Simulation summary

crystal & system & method & remark & result \\
\hline
SiH₂OC(CH₃)(CHC(CH₃)(O))/Pt(111) & - & rev-vdW-DF2 & this method missed its lab check; some starts fell apart, so it may be short-lived & formation energy with CH₄(g), H₂O(g), SiH₄(g) and H₂(g) as reference species 2.50 eV \\
amorphous oxide of Ga and Zn in the atomic ratio 1:2 & Zn atom (with a share of the trapped electrons; neighbours O at 2.00, 2.01 and 2.04 Å; nearest metal Ga at 2.36 Å; 4.55 Å from the defect) at interstitial H (charge -1; as a hydroxyl; nearest metals Ga at 2.3 Å, Ga at 2.5 Å, Ga at 2.6 Å, Zn at 3.1 Å and Zn at 3.1 Å) & HSE06 ΔSCF on r2SCAN geometries & not checked against measurements; a learned potential made the glass; metals trap two of the electrons, and in HSE06 such forms are almost never as stable as charge +1; without the cell's charged background, about 0.2 eV higher per unit of positive charge & XPS chemical shift ΔE_b of the Zn 2p level relative to its mean in the defect-free film -0.49 eV \\
Ti4 on S-deficient monolayer MoS₂ (freestanding, one S vacancy per 16 top S sites) & lowest-lying isomer found, unreacted with the support & HSE06+D3(BJ)//r2SCAN+rVV10 & the same calculation in r2SCAN+rVV10 missed its lab check; rests on an intact structure that is metastable against reacting with the surface; the program warned about an electronic state; the flat form isn't level & E_b/n relative to isolated gas-phase atoms (positive = bound) 3.86 eV \\
bare Si₀.₅Ge₀.₅(001)-2×1 surface, epitaxially strained to silicon (−2.0%) & reaction SiH3CH3(g) → SiH2CH3* + H* (dissociative adsorption) at the two atoms of one dimer (bare Si and bare Si), 2.36 nm² slab cell & r2SCAN+rVV10 & this method missed its lab check on barriers; one random arrangement of the alloy & activation barrier relative to the adsorbed state 0.30 eV; saddle-point energy relative to the separated reactants -0.22 eV; reverse reaction barrier 2.08 eV; overall barrier height, largest energy difference between any state and a later, higher one 0.30 eV \\
hydroxylated wurtzite ZnO(10-10), with 3.0 terminal OH, 3.0 bridging OH and 3.0 H2O per nm² & reaction O-H* + TiCl4 → O-TiCl3* + HCl (first ligand exchange), 1.34 nm² slab cell & RPBE//r2SCAN+rVV10 & not checked against measurements; other bonds change too & energy of adsorption before reaction, with negative values for bound states 0.15 eV; energy of the separated products relative to the separated reactants 0.21 eV; reaction energy to the adsorbed product state, referenced to the separated reactants, before desorption 0.31 eV; energy cost of desorbing the gaseous product from the surface -0.09 eV \\
MoBr₃ on Br/Mo(110) at an Br precoverage of 5.3 atoms/nm² & simulation cell of 1.12 nm² in the surface plane & optB88-vdW//rev-vdW-DF2 & the same calculation in rev-vdW-DF2 missed its lab check on clean surfaces & surface binding energy of the adsorbate, E_b (negative if bound) -4.01 eV \\
F-covered monoclinic HfO₂(-111), 18.3 F atoms/nm² & reaction HfH* + F* + SiH4(g) → HfH2* + SiH3F(g) at a top Hf atom (originally bonded to already come out onto the surface, 6.3 Å from its site, and has 6 F), after surface restructuring, in a cell of 1.31 nm² & RPBE//r2SCAN+rVV10 & not checked against measurements; the surface has many rebuilt forms, and lower ones may exist; the surface is metastable, as it has a lower form & ligand uptake energy (negative = exothermic) 0.59 eV \\
the gas-phase ion-pair formation e⁻ + GeCl(NH2)3 → GeCl(NH2)2⁺ + NH2⁻ + e⁻ & - & PBE0-D3(BJ)//ωB97X-D3(BJ) & not checked against measurements & thermochemical reaction threshold ΔE(0 K) 9.89 eV \\
amorphous In-Ga oxide (In:Ga = 3:1) & In atom (bonded to 5 O and 1 H; to 6 O without the defect; 1.97 Å from the defect) at an O vacancy holding one H (charge -1; as H on metal; the missing O was bonded to 2 In and 2 Ga; nearest metals Ga at 2.0 Å, In at 2.2 Å, In at 2.4 Å, Ga at 2.5 Å and Ga at 3.3 Å) & HSE06 on r2SCAN geometries & such values missed their lab check, which had only other elements; a learned potential made the glass; it may ionize in a larger cell; metals trap two of the electrons, and in HSE06 such forms are almost never as stable as charge +1; includes a lasting rearrangement of the glass & ¹¹⁵In nuclear quadrupole coupling constant (C_Q) -167 MHz \\
gas-phase TS connecting the reactants HfI₄ and Si(OSiH₃)₃ with the products HfI₃ and SiI(OSiH₃)₃ & doublet path; second reactant: a molecular model of an E′ centre, which is a threefold Si with an unpaired electron; surface modeled: silica & ωB97X-D3(BJ) & another of the model's groups binds in the highest saddle, which may lie too low & imaginary-mode wavenumber (magnitude) 426 cm⁻¹; hafnium–oxygen interatomic distance for the additional bond joining the reactants 2.31 Å; order of the additional hafnium-oxygen bond between the two reacting species from Mayer analysis 0.29; hafnium–silicon interatomic distance for the additional bond joining the reactants 3.42 Å; order of the additional hafnium-silicon bond between the two reacting species from Mayer analysis 0.18; q_Hirshfeld (first reactant fragment) -0.07 e \\
reaction Al(Me-amd)I* → Al(Me-amd)* + I* on Al-terminated θ-CuAl2(001) & Me-amd: N,N'-dimethylacetamidinate & r2SCAN+rVV10//rev-vdW-DF2 & the same calculation in rev-vdW-DF2 missed its lab check & E_TS − E_IS, with the adsorbed reactant as initial state 0.48 eV \\
gaseous Sn2Cl4, the dimer of SnCl2 & from the crystal with space group Pnma, 4 formula units per primitive cell & rev-vdW-DF2 & - & dipole moment μ 2.33 D; minimum harmonic wave number 39 cm⁻¹ \\